We ran r2SCAN on germanium replacing lead (Ge_Pb) in Th₅Pb₃ in P6₃/mcm (1/12 substitution) and found that its density of states within about 0.4 eV of the Fermi level is 0.782 states/eV per atom.

When neutral bismuth on the palladium site (Bi_Pd) (11-fold site) in Pd₅BiAs in P4/mmm (28 atoms/cell) is calculated with r2SCAN, the density of states within about 0.4 eV of the Fermi level is 0.501 states/eV per atom.

We ran HSEsol on Y₂Co₃Al in R3̄m and found that its density of states within about 0.4 eV of the Fermi level is 0.486 states/eV per atom.

When a neutral antimony vacancy defect (Vac_Sb) (4-fold site) in Sr₂Rh₄NiSb₃ in P4̄m2 (30 atoms/cell) is calculated with HSE06, the density of states within about 0.4 eV of the Fermi level is 0.417 states/eV per atom, the spin polarisation near the Fermi level is -17.08 %, the net spin moment of the cell is 4.22 μB and the largest spin moment on one atom is 1.313 μB.

We ran rev-vdW-DF2 on Ta2W3S8Se2 in P1 and found that its density of states within about 0.4 eV of the Fermi level is 0.250 states/eV per atom.

When a neutral strontium self-interstitial (Srᵢ) in Sr₄Zn₂AlSi₅ in P6̄m2 (36 atoms/cell) is calculated with r²SCAN+D4, the density of states within about 0.4 eV of the Fermi level is 0.338 states/eV per atom.

We ran r²SCAN+D3(BJ)-ATM on a neutral Zn vacancy (next to 4 Cu, 2 Rh and 6 Zn) in RhCu2Zn5 in C2/m (32-atom cell) and found that its density of states within about 0.4 eV of the Fermi level is 0.273 states/eV per atom.

When rock-salt ScS is calculated with PBEsol+D3(BJ), the density of states within about 0.4 eV of the Fermi level is 0.483 states/eV per atom.

We ran PBEsol on gallium replacing gold (Ga_Au) in V₄AuC₃ in P6₃/mmc (25% Ga doping) and found that its density of states within about 0.4 eV of the Fermi level is 0.508 states/eV per atom.

We ran r2SCAN on molybdenum replacing titanium (Mo_Ti) (site 1 of 2) in HfTi₂VN₄ in P4mm (1/8 substitution) and found that its density of states within about 0.4 eV of the Fermi level is 0.522 states/eV per atom.

When phosphorus replacing sulfur (P_S) in Ba₂S in P4/nmm (1/8 substitution) is calculated with BEEF-vdW, the density of states within about 0.4 eV of the Fermi level is 0.773 states/eV per atom.

When Ca₆RhPt in Amm2 is calculated with r2SCAN, the density of states within about 0.4 eV of the Fermi level is 0.563 states/eV per atom.

When neutral copper on the tin site (Cu_Sn) (site 2 of 2) in Au₄CuSn₃ in P6̄m2 (32 atoms/cell) is calculated with HSE06, the density of states within about 0.4 eV of the Fermi level is 0.345 states/eV per atom.

When mercury replacing indium (Hg_In) in MgPt₂In in P4/mmm (1/8 substitution) is calculated with AM05, the density of states within about 0.4 eV of the Fermi level is 0.276 states/eV per atom.

We ran optB88-vdW on a neutral tungsten vacancy defect (Vac_W) (site 1 of 4) in Ta₂W₄CN₅ in P3m1 (48 atoms/cell) and found that its density of states within about 0.4 eV of the Fermi level is 0.322 states/eV per atom.

When neutral copper on the aluminum site (Cu_Al) (9-fold site) in PtCu₂Al₂ in P3m1 (30 atoms/cell) is calculated with r2SCAN, the density of states within about 0.4 eV of the Fermi level is 0.339 states/eV per atom.